{"compound": "elementary step Rh(acac)(CO)* → Rh(acac)* + CO* on a Rh(100) slab", "system": "acac: acetylacetonate", "method": "harmonic transition-state theory on r2SCAN+rVV10//rev-vdW-DF2", "remark": "the same calculation in rev-vdW-DF2 missed its lab check on barriers", "log10(kf/s⁻¹) at 200 °C": 8.2, "log10(kf/s⁻¹) at 300 °C": 9.1, "log10(kf/s⁻¹) at 400 °C": 9.6, "base-10 logarithm of the per-site reverse rate constant in s⁻¹ at 300 °C and unit coverages": 9.9}